V_Ga decorated with H near the a-HfO₂/a-InGa₃Zn₂O₈ interface, z = 3.0 Å into amorphous InGa₃Zn₂O₈, with z = 0 at interface 1
functional: TASK
remark: one site in one model; the passivant doesn't stay bonded at the defect; includes a wider rearrangement of the stack; its depth differs with its charge; the same calculation in HSE06 missed its lab check
transition level above valence band of amorphous InGa3Zn2O8 (+1/-2): 1.11 eV

α-cristobalite SiO2(101) with 4.9 single silanols per nm², loss peak (mostly the Si-H stretch of SiH3 bonded to O) in the infrared difference spectrum (after less before, reacting groups only, field normal to the surface, 20 cm-1 line width) of the step O-SiH3* + H2O → O-SiH2(OH)* + H2 (earlier: SiH3(NiPr2) binds at O-H and loses NiPr2 as HNiPr2), 1.6 nm² cell
functional: r2SCAN+rVV10
remark: such values missed their lab check in r2SCAN+rVV10; the product may have lower forms
harmonic wavenumber: 2231 cm-1

polar orthorhombic ZrO₂ (space group 29) with cation-site Al at 6.25% and compensating O vacancies on 1.56% of the O sublattice, (111) film, biaxial strain ε = +1%, one quasi-random cation arrangement in a Zr₃₀Al₂O₆₃ cell
functional: r2SCAN+rVV10
mean Born effective charge of Al: 3.37 e
mean Born effective charge of Zr: 5.32 e
mean Born effective charge of O: -2.64 e

gas-phase reaction HfCp(NMe2)3 + NH3 → Hf(NH2)(NMe2)3 + CpH
functional: ωB97M-V//PBE0-D3(BJ)
remark: not checked against measurements
reaction enthalpy at 298 K: 86.8 kJ/mol
Gibbs energy of reaction at 298 K and 1 bar: 70 kJ/mol
Gibbs energy of reaction at 500 K and 1 bar: 59 kJ/mol
Gibbs energy of reaction at 700 K and 1 bar: 48 kJ/mol

4H-SiC, P–N defect pair (PC–NC), 4H polytype, charge +1, spin 1/2, on the hexagonal site of C and the hexagonal site of C, about C1 symmetry, nucleus: C with 4 Si at 1.87 to 1.89 Å, 3.26 Å from the atom with the most spin
functional: DFT-HSE06
remark: sensitive to the k-mesh
net spin on the atom (in its Voronoi cell): 0.029 electrons
net s spin on the atom (in its PAW sphere): 0.003 electrons
net p spin on the atom (in its PAW sphere): 0.006 electrons

Cs5Cd2Tl11 (Amm2), r2SCAN structure, axes a < c < b
functional: DFT-PBEsol
mean Fermi velocity: 5.91 ×10⁵ m/s

clean In₂O₃(111), bixbyite (D5_3) structure, reaction In* + 3 Htfac(g) → In vacancy holding 3 H + In(tfac)3(g) (tfac = trifluoroacetylacetonate) at a top In atom (originally bonded to 5 O), A = 1.78 nm² per surface cell
functional: ωB97M-V//r2SCAN+rVV10
remark: r2SCAN+rVV10 missed its lab check on which materials etch
overall reaction energy per atom removed: -1.35 eV

a shorted capacitor of polar (Pca21) Hf0.5Zr0.5O2 (001) between Hf-ended HfN(111) electrodes, 8 cation planes thick, ordered alloy, rock-salt HfN strained to fit the film, abrupt single-domain model, polarization counted from cubic fluorite, planes counted from the interface that the polarization points away from
functional: r2SCAN+rVV10
remark: not checked against measurements; the electrode is strained by up to 5.3%; the film became distorted at an interface
mean cation Bader charge in cation plane 7: 2.56 e
mean cation Bader charge in cation plane 8: 1.99 e

tetragonal Hf₂Pd (I4/mmm, tetragonal), after r2SCAN structural relaxation
functional: DFT-HSE06
ballistic conductance per area (across the (001) plane): 0.576 ×10¹⁵ S/m²
ballistic conductance per area (across the (100) plane): 0.641 ×10¹⁵ S/m²
ballistic conductance per area (across the (110) plane): 0.621 ×10¹⁵ S/m²
ballistic conductance per area (across the (101) plane): 0.636 ×10¹⁵ S/m²
ballistic conductance per area (across the (111) plane): 0.625 ×10¹⁵ S/m²

the gas-phase dissociative electron attachment e⁻ + POI → PI + O⁻
functional: CCSD(T)//ωB97X-D3(BJ)
remark: not checked against measurements
thermochemical threshold energy at 0 K: 4.84 eV

β-Si₃N₄(101̄0) (NH₂: 4.5 nm⁻², NH: 4.5 nm⁻²), etch step (*N)3Si(NH2) + H2O(g) → (*N)3Si(OH) + NH3(g) (H2O replacing NH2), 1.32 nm² slab model
functional: r2SCAN+rVV10
zero-point correction to the activation barrier (from the adsorbed state): -0.01 eV
zero-point correction to the transition-state energy (relative to the separated reactants): 0.08 eV
zero-point correction to the adsorption energy before reaction: 0.09 eV
zero-point correction to the reaction energy (from the separated reactants to the separated products): 0.03 eV

N vacancy near the interface of Si₃N₄ on the polar faces of Al₀.₂₅Ga₀.₇₅N, 1.4 Å into amorphous Si₃N₄ from interface 2 (N face, (0001̄), of Al₀.₂₅Ga₀.₇₅N), site bonded to 3 Si
functional: DFT-HSE06
remark: one site in one model; shallow levels aren't counted
stable charge with the Fermi level at the VBM of Al0.25Ga0.75N: 1 e
stable charge with the Fermi level at the CBM of Al0.25Ga0.75N: -1 e

amorphous InGaZnO4 with 6.9 OH per nm², bis(ethylcyclopentadienyl)ruthenium adsorbed on a full inhibitor layer of butanethiol (bound by BuSH + OH* → C4H9S* + H2O; 5.2 per nm²), 1.16 nm² cell
functional: transition-state theory on HSE06-D3(BJ)//r2SCAN+rVV10
remark: not checked against measurements; one patch of a glass that a learned potential made; the slab has a lower form; with estimated vibrations
Arrhenius activation energy of molecular desorption (250 °C): 0.60 eV
log10 of the rate constant of molecular desorption in s⁻¹ (150 °C): 11.1
log10 of the rate constant of molecular desorption in s⁻¹ (250 °C): 12.4

Al(CH₃CH(CH₃)O)Cl₂ on the Al-terminated γ-TiAl(110) surface
functional: r2SCAN+rVV10//rev-vdW-DF2
remark: the same calculation in rev-vdW-DF2 missed its lab check; the slab's lower magnetic state isn't used
adsorption energy (negative if bound): -2.80 eV
formation energy (against Al(s), CH4(g), H2O(g), HCl(g) and H2(g)): -3.33 eV

the aqueous cleavage of the Si-O bond of Si(NH2)3-OSiH3 (a cluster model of silicon oxynitride) by OH⁻, 3 further explicit waters, etchant at 1 mol/L, associative path
functional: DLPNO-CCSD(T)/CBS//B3LYP-D4 plus ωB97M-V/SMD solvation
remark: this method missed its lab check
Gibbs energy of the reactant complex relative to the separated reactants (25 °C): 34.8 kJ/mol
Gibbs energy of the first transition state relative to the separated reactants (Si-O forms and H transfer, 25 °C): 72.2 kJ/mol
Gibbs energy of the intermediate relative to the separated reactants (adduct, 25 °C): 21.2 kJ/mol
Gibbs energy of the second transition state relative to the separated reactants (Si-O breaks, 25 °C): 49.2 kJ/mol
Gibbs energy of the product complex relative to the separated reactants (25 °C): -8.7 kJ/mol

gas-phase reaction Hf(CH3)2Cp2 + cyclo[OSiH2OSiH2OSiH2OSiH2] → Hf(OSiH2OSiH2OSiH2OSiH2CH3)(CH3)Cp2, second reactant: a molecular model of a siloxane ring of four Si; surface modeled: silica
functional: ωB97X-D3(BJ)
activation entropy at 298 K and 1 bar (from separated reactants, singlet path): -249.9 J/(mol K)
zero-point contribution to the activation enthalpy (from separated reactants, singlet path): 17.3 kJ/mol

amorphous Ga2O3, O atom (bonded to 3 Ga at 1.81 to 1.99 Å), defect-free, quenched sample 3
functional: HSE06 on r2SCAN geometries
remark: such values missed their lab check; a learned potential made the glass
quadrupole coupling C_Q of ¹⁷O: 6.80 MHz

monoclinic ordered Hf₀.₅Zr₀.₅O₂ (Pc, monoclinic), vacancy–Al defect pair (VO–AlHf), ordered alloy, lowest-energy configuration for each charge state
functional: DFT-HSE06
remark: not checked against measurements
lowest principal value of the elastic dipole (positive if it expands the crystal) (charge -1, Fermi level at the valence band top): -13.8 eV
middle principal value of the elastic dipole (positive if it expands the crystal) (charge -1, Fermi level at the valence band top): -10.0 eV
highest principal value of the elastic dipole (positive if it expands the crystal) (charge -1, Fermi level at the valence band top): -0.2 eV

gaseous ReOF3, name: trifluorooxorhenium
functional: ωB97X-D3(BJ)
largest F-Re-O angle: 126 degrees

amorphous indium-zinc oxide (1:5 In:Zn), O atom (bonded to 1 In and 3 Zn; 2.39 Å from the defect) at an O vacancy (charge +2; the missing O was bonded to 4 Zn; nearest metals Zn at 1.9 Å, Zn at 2.3 Å, Zn at 2.3 Å, Zn at 2.6 Å and Zn at 3.1 Å)
functional: DFT-r2SCAN
remark: such values missed their lab check; a learned potential made the glass
quadrupole coupling C_Q of ¹⁷O: 1.42 MHz
field-gradient asymmetry η: 0.52

displacement of H₂O from [SnCl₅(H₂O)]⁻ by Cl⁻ to form [SnCl₆]²⁻ in water
functional: r2SCAN-D4/SMD//B3LYP-D4 with 12 explicit outer waters
remark: the same calculation in ωB97M-V/SMD missed its lab check; the method's mean absolute error on like measurements is 1.9 log units
log10 of the binding constant at 25 °C: -4.4

interstitial oxygen in amorphous gallium zinc oxide (Ga:Zn = 1:2), at a site where it rests at charge 0 as a peroxide ion, with O bonded to Zn at 1.97 Å, Zn at 2.04 Å, Zn at 2.20 Å, and O bonded to Zn at 2.01 Å, Ga at 2.20 Å, Zn at 2.50 Å
functional: HISS
remark: a learned potential made the glass; not checked against measurements, and a related check on crystals missed; one site in one model; includes a lasting rearrangement of the glass
transition level below conduction band (0/-2): 1.21 eV
transition level above valence band (0/-2): 2.50 eV

aqueous conversion of [Ti(C2H7O7P2)(OH)(H2O)3]²⁺ (octahedral, singlet, ligand bound by 2 phosphoryl O, protonated at alcohol O and phosphoryl O ×3) to [Ti(C2H8O7P2)(OH)2(H2O)3]²⁺ (octahedral, singlet, ligand bound by 1 phosphoryl O, protonated at alcohol O and phosphoryl O ×4), balanced by liquid water; ligand, in any protonation state: 1-hydroxyethane-1,1-diphosphonate
functional: PBE0-D3(BJ)/SMD//B3LYP-D4 with no outer waters
remark: not checked against measurements
standard Gibbs energy change at 25 °C: 22.0 kJ/mol

tetragonal WSi₂ (I4/mmm, tetragonal), Ni diffusion by exchange with a vacancy, W sublattice, paired with V_W, rich limits at the elemental references or the onset of spontaneous vacancy formation, other compounds not considered
functional: DFT-r2SCAN
remark: this method missed its lab check; may not be converged with the cell's size; an upper bound; diffusion in real samples may be far faster
activation energy of diffusion with equilibrium vacancies (W-rich): 9.82 eV
activation energy of diffusion with equilibrium vacancies (Si-rich): 8.89 eV